First-principles data

Se1 Si1 W1 (P4/nmm); r²SCAN (remark: doubtful: it includes the strain energy of another functional's geometry); E_form: -0.12 eV/atom